A C atom (in C5H7O2; bonded to 3 H and C; one of 2 alike) of reacted acetylacetone (enol) (split into C5H7O2 (on Hf) and H (on O)) on clean monoclinic HfO2(001) surface (surface coverage 0.95 nm⁻²) was studied in r2SCAN ΔSCF on r2SCAN+rVV10 geometries (remark: not checked against measurements; the surface is metastable, as it has a lower form; other products may be lower), where its C 1s core-level shift relative to C bonded to 3 H and C in gas-phase Hacac, averaged over 2 such atoms equals -0.09 eV, its initial-state part of the C 1s shift (relative to C bonded to 3 H and C in gaseous Hacac, a mean over 2 such atoms) equals 1.07 eV and its final-state (screening) part of the C 1s shift (relative to C bonded to 3 H and C in gaseous Hacac, a mean over 2 such atoms) equals -1.16 eV.
Within RPBE, interstitial O at the (11-21)[1-100] symmetric tilt grain boundary in hcp Ti (GB doped with 1 O per 0.25 nm², tension along z (GB normal) at 0 K, ε_xx = ε_yy = 0, 36-site bicrystal, min. width 5.1 Å, inter-GB distance 13 Å, ε_zz referred to the undoped bicrystal length, σ_zz > 0 for tension) (remark: a lower structure of the boundary may exist; the cell's two boundaries interact; the boundary hardly binds this guest, so it's unlikely to reach this coverage; not fully relaxed; a rearranged structure's, as it has already given way in part) is found to have a stress along the loading direction at 30.75% strain of 9.9 GPa, a stress along the loading direction at 31.5% strain of 9.8 GPa and a stress along the loading direction at 33% strain of 10.6 GPa.
Within r2SCAN on HSE06 geometries, Ga incorporated on the Al sublattice adjacent to a H interstitial in AlN (charge 0, spin 1/2, about Cs symmetry, nucleus: N with 3 Al at 1.88 to 1.92 Å, 1 Ga at 1.95 Å and 1 H at 2.12 Å, 2.12 Å from the atom with the most spin, mean of 2 alike) (remark: this charge is never the stable one; in a test radical the isotropic part was over 25% off the all-electron value) is found to have an a_iso(¹⁴N) of 13.1 MHz and a dipolar hyperfine coupling T of ¹⁴N (A∥ = A_iso + 2T) of 3.57 MHz.
Within r²SCAN, an O atom (bonded to 3 In and 1 Zn; 3.05 Å from the defect) at an O vacancy holding one H (charge -1; as H on metal; the missing O was bonded to 3 In; nearest metals In at 1.7 Å, In at 1.9 Å, In at 2.2 Å, In at 3.3 Å and In at 3.7 Å) in amorphous In-Zn oxide (In:Zn = 2:1) (remark: such values missed their lab check; a learned potential made the glass; it may ionize in a larger cell; metals trap two of the electrons, and in HSE06 such forms are almost never as stable as charge +1; the sign means little, as η is near 1) is found to have a ¹⁷O C_Q of 0.99 MHz and an EFG tensor asymmetry of 0.90.
a vacuum-separated ZrO2 (100) slab containing 6 cation planes and constructed from the non-centrosymmetric orthorhombic structure (space group Pca2_1) (polar axis ∥ c, surface O-to-F exchange (2 F per O) at a coverage of 1 exchanged O per 26 Å² on each face) was studied in r2SCAN+rVV10 (remark: not checked against measurements; the bare film is only metastable), where its reaction energy relative to the bare film per O replaced by 2 F, consuming HF and releasing H2O (negative if favorable) equals -2.725 eV and its IP − IP_bare (each from the bulk valence band edge and averaged over both faces) equals 0.41 eV.
Within rev-vdW-DF2, Ru(CO)4 on CO-precovered Ru(0001) (7.9 CO/nm²) (A = 1.02 nm²) (remark: this method missed its lab check on clean surfaces; a ligand is bound by another atom than usual) is found to have an adsorption energy (negative values indicate binding) of -3.51 eV.
An O atom (bonded to 1 Ga and 3 Zn; 2.86 Å from the defect) at an O vacancy (charge 0; the missing O was bonded to 4 Zn; nearest metals Zn at 1.5 Å, Zn at 1.6 Å, Zn at 1.9 Å, Zn at 2.2 Å and Zn at 3.1 Å) in amorphous GaZnO_x (Ga/Zn = 1/2) was studied in LAK on r2SCAN geometries (remark: such values missed their lab check; a learned potential made the glass), where its ¹⁷O C_Q equals 5.08 MHz.
A Zn atom (bonded to 4 O at 1.88 to 2.13 Å; 3.4 Å from the defect's centre; 4.0 Å into the amorphous InGaZn4O7 from the interface) at N on O's site with added H (charge +5; spin moment 1 μB; 6.7 Å into the amorphous InGaZn4O7 from the interface) in a stack of amorphous Al2O3 film on amorphous InGaZn4O7 was studied in PBEsol ΔSCF on HSE06 geometries (remark: atoms' shifts narrowly missed their lab check; one small model of the interface; the mean of any spin-split line; includes a wider rearrangement of the stack; an unsure alignment; atoms move off their sites), where its Zn 2p binding energy shift relative to the average inside the defect-free amorphous InGaZn4O7 equals 1.22 eV.
the gas-phase protolysis Ta(CH3O)2(NH2)3 + NH3 → Ta(CH3O)(NH2)4 + CH3OH was studied in transition-state theory with Eckart tunneling on ωB97M-V//ωB97X-D3(BJ) (remark: this method missed its lab check on rates), where its log10 of the bimolecular rate constant in cm³/(molecule·s) at 100 °C (high-pressure limit) equals -21.6, its log10 of the bimolecular rate constant in cm³/(molecule·s) at 200 °C (high-pressure limit) equals -20.0, its log10 of the bimolecular rate constant in cm³/(molecule·s) at 300 °C (high-pressure limit) equals -18.9 and its log10 of the bimolecular rate constant in cm³/(molecule·s) at 400 °C (high-pressure limit) equals -18.2.
A surface N atom (bonded to 2 H and 2 Si; donating 2 H bonds to O; 1.3 Å below the adsorbate-free surface's top heavy atom) beside intact adsorbed Si2Cl6 on β-Si3N4(0001) with 6.0 OH and 6.0 NH per nm² (coverage 0.67 per nm²) was studied in r2SCAN ΔSCF on r2SCAN+rVV10 geometries (remark: its lab check passed, but had no case like this; the surface is metastable, as it has a lower form; partly dissociated, with a bond stretched by over 18%; a bond of the surface opens), where its binding energy E_b of the nitrogen 1s level with respect to the vacuum level of the surface without adsorbates (calibrated to one measured line) equals 405.86 eV, its N 1s core-level shift with respect to the substrate line equals 3.03 eV, its initial-state component of the N 1s binding energy shift with respect to the substrate line equals 2.39 eV and its core-hole screening contribution to the N 1s BE shift relative to the substrate signal equals 0.64 eV.
Within r2SCAN with semicore states, an O atom (bonded to 4 In at 2.08 to 2.38 Å) in In2O3 (amorphous) (defect-free, melt-quenched sample 5) (remark: such values missed their lab check; a learned potential made the glass) is found to have a ¹⁷O C_Q of 1.87 MHz.
An O atom (bonded to 3 Ga; 3.11 Å from the defect) at an O vacancy holding one H (charge -1; as H on metal; the missing O was bonded to 1 In and 2 Ga; nearest metals Ga at 1.3 Å, Ga at 2.0 Å, In at 2.2 Å, Ga at 3.5 Å and Ga at 3.6 Å) in amorphous InGaO_x (In/Ga = 1/5) was studied in r²SCAN (remark: not checked against measurements; a learned potential made the glass; metals trap two of the electrons, and in HSE06 such forms are almost never as stable as charge +1; without the cell's charged background, about 0.2 eV higher per unit of positive charge; with the core hole its sign may differ), where its initial-state chemical shift of the O 1s binding energy from its mean in the defect-free film equals -0.03 eV and its O 1s binding energy shift without final-state effects, relative to the same atom in the absence of the defect equals -0.09 eV.
Al incorporated on the Ga sublattice adjacent to Fe incorporated on the Ga sublattice in beta-Ga2O3 (space group C2/m, #12) (charge +1, spin 2, on the Ga site with 6 O at a mean 2.00 Å and the Ga site with 6 O at a mean 2.00 Å, about C1 symmetry, nucleus: Al with 6 O at 1.87 to 1.99 Å, part of the defect, 3.07 Å from the atom with the most spin) was studied in PBEsol on HSE06 geometries (remark: the ground state is unsure; the isotropic part lacks core polarization), where its ²⁷Al Fermi contact coupling A_iso equals 1.83 MHz and its b(²⁷Al) = (A_∥ − A_iso)/2 equals 0.79 MHz.
Gallium interstitial at the extrinsic Frank partial in Si (space group Fd-3m, #227) (Burgers vector 1/3⟨111⟩, line along ⟨110⟩, fault plane (111), core structure: 5/7 ring, with every atom fourfold, one defect per 15.4 Å of line) was studied in r²SCAN, where its nearest-neighbor distance of Ga at the dislocation core, charge state +1 equals 2.31 angstrom, its Löwdin Q(Ga), core site, charge state +1 equals 0.10 e, its separation between the most favourable binding site and the centre of the dislocation core in charge state +1 equals 2.2 angstrom and its excess Voronoi volume, in the undecorated dislocation core, of the lowest-energy site for defect charge +1 equals 2.4 %.
the gas-phase dissociation CrCp(CO)2(NO) → Cr(CO)2(NO) + Cp was studied in PBE0-D3(BJ)//ωB97X-D3(BJ) (remark: not checked against measurements; the double hybrid and the other functionals disagree), where its bond cleavage energy at 0 K equals 4.25 eV.
The reaction Ga* + 3 F* + 2 H2O(g) → Ga vacancy + GaF(OH)2(g) + 2 HF(g) at a top Ga atom (originally bonded to 5 F) on five-coordinate site of GaF3(01-12) (cell area 2.01 nm²) was studied in rev-vdW-DF2//r2SCAN+rVV10 (remark: r2SCAN+rVV10 missed its lab check on which materials etch), where its ΔE_rxn per atom removed (overall reaction) equals 4.07 eV.
Within HSE06 on r2SCAN geometries, an O atom (bonded to 1 In and 2 Zn; to 1 In and 3 Zn without the defect; 3.09 Å from the defect) at an O vacancy holding two H (charge 0; as two H on metals; the missing O was bonded to 2 In and 2 Zn; nearest metals In at 2.2 Å, In at 2.2 Å, Zn at 2.4 Å, Zn at 3.1 Å and Zn at 3.1 Å) in a-In–Ga–Zn–O with cation ratio In:Ga:Zn = 2:1:3 (remark: such values missed their lab check; a learned potential made the glass) is found to have a ¹⁷O C_Q of 5.27 MHz.
Within r²SCAN, migration of the Cl interstitial in TiAlN2 (space group I41/amd, #141) (host N pushed off its site and replaced by Cl in the relaxed initial state) (remark: not checked against measurements; the small cell strains the interstitial, raising its energy; the small cell strains the saddle, raising its energy; a lower path may have been missed; by separate channels that join only at a higher energy) is found to have a classical (001) in-plane migration barrier (no ZPE) of 3.60 eV and an E_m in the (001) plane (incl. ZPE) of 3.59 eV.
Within r2SCAN on HSE06 geometries, Ru on Al's site in α-Al2O3 (space group R-3c) (charge 0, spin 1/2, about C3 symmetry, nucleus: Ru with 6 O at 2.00 to 2.03 Å, part of the defect and with the most spin) is found to have a spin density integrated over the atom's Voronoi cell of 0.811 electrons.
V_O in a-In-Ga-Zn-O (In:Ga:Zn = 3:1:1) (structure 7, 168 atoms per cell) was studied in DD-PBE0 + transition-state theory with r2SCAN prefactors (remark: a learned potential made the glass; not checked against measurements; the highest saddle's energy is only estimated; corrected for the glass's own relaxation), where its base-10 logarithm of the defect diffusivity in cm²/s at 100 °C in the +2 charge state equals -16.4, its base-10 logarithm of the defect diffusivity in cm²/s at 200 °C in the +2 charge state equals -13.0, its base-10 logarithm of the defect diffusivity in cm²/s at 300 °C in the +2 charge state equals -10.9 and its base-10 logarithm of the defect diffusivity in cm²/s at 400 °C in the +2 charge state equals -9.3.
The 12 O atoms (those within 4 Å of the defect) at an O vacancy (charge 0; the missing O was bonded to 2 Ga and 1 Zn; nearest metals Zn at 1.6 Å, Ga at 1.7 Å, Ga at 1.7 Å, Ga at 3.2 Å and Ga at 3.7 Å) in amorphous Ga-Zn oxide (Ga:Zn = 5:1) was studied in r²SCAN (remark: not checked against measurements; a learned potential made the glass), where its average initial-state O 1s BE shift vs. the same atoms in the defect-free cell equals 0.03 eV.
Y incorporated on the Sn sublattice in tetragonal rutile SnO2 (charge 0, spin 1/2, about Cs symmetry, nucleus: Sn with 6 O at 2.06 to 2.08 Å, 3.63 Å from the atom with the most spin) was studied in HSE (remark: the isotropic part lacks core polarization), where its ¹¹⁹Sn isotropic hyperfine parameter equals 13.3 MHz and its ¹¹⁹Sn dipolar hyperfine coupling T (A∥ = a_iso + 2T) equals -0.47 MHz.
Within rev-vdW-DF2, Al(iPr-amd)Cl2 adsorbed on Al/Cu-terminated η2-CuAl(001) (axes b < c < a) (iPr-amd: N,N'-diisopropylacetamidinate) is found to have a ΔZPE of adsorption of 0 eV, a q_ads (Bader) of -0.55 e, an adsorption-induced work function shift Δφ for a surface area of 1.48 nm² per adsorbate of -0.88 eV and a highest unscaled harmonic adsorbate frequency ω_max of 3063 cm^-1.
Within ωB97M-V//ωB97X-D3(BJ), the gas-phase dissociation TeMe(NHtBu)⁻ → TeMe⁻ + NHtBu (remark: not checked against measurements) is found to have a ΔE of dissociation at 0 K of 0.42 eV.